Simulation summary

Nb4N5 in I4/m, tetragonal by r²SCAN+rVV10 -> magnetic moment 0.00 μB/atom
Zr2SiAsPo2 in P-4m2, tetragonal by r²SCAN -> magnetic moment 0.00 μB/atom
Ti6Si2B in P-62m, hexagonal, (0001) surface plane by RPA, on RPBE's structures -> adsorption energy of CO in the RPA -3.46 eV
Ag2BeSiSe4 in I-4, tetragonal by r²SCAN -> shear modulus 19 GPa, Young's modulus 52 GPa
Sc3Cu4Si4 in Immm by r²SCAN -> volume 14.9 Å³/atom
Pb3SnTe4 in Pm-3m, cubic by HSE06 -> calculated least direct gap 0.36 eV, calculated band gap with spin-orbit coupling 0.00 eV
Zr2CdN in P6_3/mmc, hexagonal, (0001) surface plane by r²SCAN -> adsorption energy of F by r2SCAN -3.031 eV
LuGaO3 in P6_3cm, hexagonal by r²SCAN -> magnetic moment 0.00 μB/atom
NbTe4 (niobium tetratelluride) in P4/ncc, tetragonal by r²SCAN+rVV10 -> density 6.75 g/cm³, energy above competing phases -28 meV/atom, cohesive energy 3.74 eV/atom, states at Fermi level 0.15 per eV per atom
TlSe-type InGaSe2 in I4/mcm, (110) surface by RPBE (remark: relaxed again to a volume 14% larger than its try's) -> adsorption energy of CO by RPBE -0.02 eV, adsorption energy of COOH by RPBE 0.94 eV, adsorption energy of CO less that of COOH by RPBE -0.96 eV
CaLaAlO4 in I4mm, tetragonal by r²SCAN -> formation energy -3.49 eV/atom
Bi7Ta3O18 in C2/m by HSE06 -> calculated band gap 3.55 eV
Ba2MnSi2O7 in P-421m, (101) surface by r²SCAN -> ionization potential 3.70 eV
ordered MgSn0.5Si0.5P2 in I-4, tetragonal by r²SCAN+rVV10 -> formation energy -0.46 eV/atom
SmCo9Si4 in I4/mcm, tetragonal, (110) surface plane by the study of adsorption in BEEF-vdW (on RPBE's structures) -> spread of the adsorption energy of H over BEEF-vdW's ensemble 0.08 eV, spread of the adsorption energy of S over BEEF-vdW's ensemble 0.16 eV, spread of the adsorption energy of H less that of S over BEEF-vdW's ensemble 0.16 eV
Sc2MoO6 in P42/mnm, (110) surface by r²SCAN+rVV10 -> semilocal electron affinity 5.14 eV, semilocal ionisation energy 7.28 eV